chalcopyrite CdSnP2 in I-42d, Cd 3d core level, reference: cadmium, in space group 194 | DFT-r2SCAN | core-level-to-VBM binding energy difference 404.43 eV | binding energy shift ΔEB -0.77 eV | initial-state shift -1.33 eV | final-state contribution to the CLS 0.56 eV
hexagonal Rh9Si2Sn3Y3 in P-62m | HSE06 + spin-orbit coupling | electrical conductivity per relaxation time σ/τ of the undoped material at 300 K 130 ×10¹⁸ per Ω m s | electrical conductivity per relaxation time σ/τ of the undoped material at 600 K 140 ×10¹⁸ per Ω m s | electrical conductivity per relaxation time σ/τ of the undoped material at 900 K 140 ×10¹⁸ per Ω m s
monoclinic Cd2MgO3 in Cc | DFT-r2SCAN | centroid of the Mg-projected phonon DOS 350 cm^-1 | centroid of the Cd-projected phonon DOS 120 cm^-1 | centroid of the O-projected phonon DOS 414 cm^-1
tetragonal ordered In0.5Al0.5Te in I4/mcm | r2SCAN + spin-orbit coupling (remark: The undoped crystal's own electrons and holes change the coefficient by 10 μV/K or more up to 10¹⁹ per cm³ at 300 K, up to 10¹⁹ at 600 K and up to 10²⁰ at 900 K, and the second set's often at heavier doping and lower temperature too. Those values hang on the gap, and on giving electrons and holes the same relaxation time. r2SCAN usually makes a gap too narrow. HSE06 gives these bands a gap of 0.18 eV) | electrical conductivity per relaxation time σ/τ of the undoped material at 300 K 0.44 ×10¹⁸ per Ω m s | electrical conductivity per relaxation time σ/τ of the undoped material at 600 K 2.1 ×10¹⁸ per Ω m s | electrical conductivity per relaxation time σ/τ of the undoped material at 900 K 4.4 ×10¹⁸ per Ω m s
rhombohedral AuPSi in R3m | HSE06 + spin-orbit coupling | electrical conductivity per relaxation time σ/τ of the undoped material at 900 K 0.010 ×10¹⁸ per Ω m s
tetragonal Ba5Dy8O21Zn4 in I4/m | DFT-r2SCAN | Ba c-axis RMS displacement at 298 K 0.081 Å | u_rms,⊥c(Ba, 298 K) 0.085 Å | Dy c-axis RMS displacement at 298 K 0.063 Å | u_rms,⊥c(Dy, 298 K) 0.062 Å | Zn c-axis RMS displacement at 298 K 0.074 Å | u_rms,⊥c(Zn, 298 K) 0.073 Å
orthorhombic SSe in P212121 | r2SCAN and r2SCAN+rVV10 | high-frequency dielectric constant 6.42 | ε0 − ε∞ 0.42 | optical refractive index 2.53 | birefringence magnitude 0.249 | sub-bandgap reflectance 0.188 | αe 8.04 Å³ per formula unit
trigonal CrO6TeTm in P-31c | DFT-HSE06 | high-frequency dielectric constant 3.82 | optical refractive index 1.95 | birefringence magnitude 0.161 | sub-bandgap reflectance 0.104 | αe 12.4 Å³ per formula unit
monoclinic Ag2BaSe2SiTe2 in C2 | r2SCAN and r2SCAN+rVV10 | low-frequency dielectric constant 17.1
trigonal La3STe2 in P-3m1 | DFT-r2SCAN | Drude plasma frequency in the a direction 3.5 eV | c-axis plasma frequency 4.0 eV
trigonal AgF6MgRu in P-31c | DFT-r2SCAN (remark: without LO-TO splitting) | highest phonon wavenumber at q = 0 (without LO–TO splitting) 559 cm^-1
orthorhombic BaMgO2 in Cmcm, at 600 K | DFT-r2SCAN | lattice thermal conductivity along the a axis 3.9 W/m-K | b-axis lattice thermal conductivity 2.5 W/m-K | lattice thermal conductivity along the c axis 3.3 W/m-K
LaCuTe2 in P2/m | r2SCAN+rVV10 | constant-volume specific heat capacity at 298 K 0.213 J/(g K)
orthorhombic InK2NaP2 in Ibam | r2SCAN and r2SCAN+rVV10 | low-frequency dielectric constant 11.2
tetragonal Br5In4Rb in I4/m | r2SCAN+rVV10 (remark: has imaginary modes; without LO-TO splitting) | highest phonon wavenumber at q = 0 (without LO–TO splitting) 126 cm^-1
monoclinic BeO6P2 in P21/c, at 600 K | DFT-r2SCAN | frequency at 50% cumulative lattice thermal conductivity for 100 nm grains 144 cm^-1 | frequency at 90% cumulative lattice thermal conductivity for 100 nm grains 713 cm^-1